According to RPBE, HfSi3O8 (P3) (on the lattice of GeSi3O8) has a calculated lowest direct bandgap of 5.718 eV.